Calculated properties

Calculations on Si replacing As (SiAs) in As2 K2 S6 Sn1 [P-3] (sublattice concentration 1/6) with GGA-PBEsol yield a ΔE_sub of 0.35 eV.
Calculations on Sn replacing Si (SnSi) in FeB-type TiSi (sublattice concentration 1/16) with GGA-PBEsol yield a ΔE_sub of 1.91 eV.
Calculations on vanadium replacing Ti in Hf1 O8 Ti1 Zr2 [I-4] (sublattice concentration 1/4) with r²SCAN yield a ΔE_sub of 2.30 eV.
Calculations on Sb replacing Pb (SbPb) (next to 1 Se and 5 Te) in Pb3 Se1 Sn1 Te3 [P4/mmm] (sublattice concentration 1/12) with GGA-PBE (remark: doubtful) yield a ΔE_sub of 0.96 eV.
With LDA, we obtain for Bi substituting for Sn in NbSnTe4 [P2/m] (1 in 4) (remark: doubtful: it includes the strain energy of another functional's geometry) a ΔE_sub of 0.29 eV.
With PET-MAD-S 1.6 (machine-learned potential), we obtain for Pb replacing In (PbIn) (next to 3 As and 1 P) in ordered InP0.5As0.5 [R3m] (+3% biaxial strain in the (0001) plane (cubic {111}), 1 in 14 substituted) a ΔE_sub of 1.03 eV.
Calculations on Re substituting for Cr in Rb3Cr2Cl9 [P63/mmc] (1 in 4) with r2SCAN+rVV10 yield a ΔE_sub of 3.68 eV.
Calculations on S substituting for N (site 2 of 2) in beta-Si3N4 [P63/m] (1 in 16) with LDA (remark: doubtful: it includes the strain energy of another functional's geometry) yield a ΔE_sub of 5.51 eV.
Calculations on N replacing O (NO) (site 4 of 4) in ordered Mg0.75Zn0.25O [Pmm2] (sublattice concentration 1/16) with SCAN (remark: doubtful: it includes the strain energy of another functional's geometry) yield a ΔE_sub of 5.48 eV.
Calculations on P substituting for S in a sheet of WS2 (1 in 24) with PET-OMat-S (machine-learned potential) yield a ΔE_sub of 1.25 eV.
With SCAN, we obtain for Mn replacing Ni (MnNi) in Al3 Ni1 Pt1 [P3m1] (sublattice concentration 1/6) (remark: doubtful: it includes the strain energy of another functional's geometry) a ΔE_sub of 1.68 eV.
With r²SCAN, we obtain for Ta replacing Nb (TaNb) in rhombohedral KNbO3 (sublattice concentration 1/7) (remark: doubtful: it includes the strain energy of another functional's geometry) a ΔE_sub of -1.21 eV.
Calculations on Ta replacing Hf (TaHf) in Fe2 Hf1 [Fd-3m] (sublattice concentration 1/8) with r²SCAN yield a ΔE_sub of 0.59 eV.
Calculations on As replacing S (AsS) in 2H-ZnS (sublattice concentration 1/18) with GGA-PBE yield a ΔE_sub of 2.58 eV.
With GGA-PBEsol, we obtain for O replacing N (ON) in Mo1 N2 Ta1 [P63/mmc] (sublattice concentration 1/16) (remark: doubtful: it includes the strain energy of another functional's geometry) a ΔE_sub of -0.94 eV.
Calculations on Mg replacing Al (MgAl) (site 2 of 4) in Al7 As4 P3 [C2] (sublattice concentration 1/14) with LDA (remark: doubtful: it includes the strain energy of another functional's geometry) yield a ΔE_sub of 1.06 eV.
With PET-OMAD-S (machine-learned potential), we obtain for Si replacing As (SiAs) in As1 Li1 Se2 [C2/m] (sublattice concentration 1/8) a ΔE_sub of -0.10 eV.
Calculations on Bi replacing Sn (BiSn) in Mg1 Sb2 Sn1 [R3m] (sublattice concentration 1/7) with WC (remark: doubtful: it includes the strain energy of another functional's geometry) yield a ΔE_sub of 0.52 eV.
Calculations on Bi replacing Te (BiTe) in ordered MgS0.5Te0.5 [Cm] (at a (11-20) biaxial strain of +2.4% (ordered structure's axes), site fraction 1/8) with MACE-MPA-0 (machine-learned potential) yield a ΔE_sub of 2.38 eV.
Calculations on Bi replacing Te (BiTe) (next to 2 Cd, 1 Mg and 1 Zn) in Cd2 Mg1 Te4 Zn1 [Amm2] (sublattice concentration 1/16) with MACE-MPA-0 (machine-learned potential) yield a ΔE_sub of 1.54 eV.
With GGA-PBE, we obtain for Zr replacing vanadium (Zr(V)) in Ge1 Hf2 Si1 V2 [P4mm] (sublattice concentration 1/8) (remark: doubtful: it includes the strain energy of another functional's geometry) a ΔE_sub of 0.44 eV.
Calculations on In replacing Si (InSi) (site 1 of 7) in ordered Sn0.125Si0.875 [P3m1] (sublattice concentration 1/28) with vdW-DF-cx (remark: doubtful: it includes the strain energy of another functional's geometry) yield a ΔE_sub of 0.94 eV.
Calculations on Ga substituting for Sn in SnSi3CGe3 [Pmm2] (1 in 4) with r²SCAN yield a ΔE_sub of -0.77 eV.
With GGA-PBEsol, we obtain for Si substituting for Sb in Ga3PAsSb [P3m1] (1 in 4) a ΔE_sub of 0.23 eV.
Calculations on Cl substituting for Se (next to 3 Ga) in In3GaTe2Se2 [P3m1] (1 in 8) with r2SCAN+D3(BJ) (remark: doubtful: it includes the strain energy of another functional's geometry) yield a ΔE_sub of 0.45 eV.
Calculations on I replacing Se (ISe) (site 5 of 7) in ordered AlSe0.875S0.125 [Pm] (sublattice concentration 1/14) with MACE-MPA-0+D3(BJ) (machine-learned potential) yield a ΔE_sub of 0.60 eV.
With LDA, we obtain for Ge replacing Ga (GeGa) in Ga2 Te5 [I4/m] (sublattice concentration 1/8) a ΔE_sub of 1.15 eV.
Calculations on S substituting for Se (site 2 of 3) in Ga4TeSe3 [P3m1] (1 in 12) with GGA-PBE (remark: doubtful: it includes the strain energy of another functional's geometry) yield a ΔE_sub of -0.02 eV.
Calculations on W substituting for I in LiIO3 [P3] (1 in 6) with GGA-PBEsol yield a ΔE_sub of -3.76 eV.
Calculations on Sn substituting for Sb in ScGe2SbTe5 [P3m1] (1 in 4) with rev-vdW-DF2 (remark: doubtful) yield a ΔE_sub of -0.31 eV.
Calculations on W substituting for Ti in Zr3Ti2Si3 [P63/mcm] (1 in 8) with r²SCAN yield a ΔE_sub of 0.70 eV.
With MACE-MPA-0 (machine-learned potential), we obtain for Cd replacing Mg (CdMg) (next to 3 S and 1 Se) in ordered MgS0.5Se0.5 [R3m] (sublattice concentration 1/14) a ΔE_sub of 1.42 eV.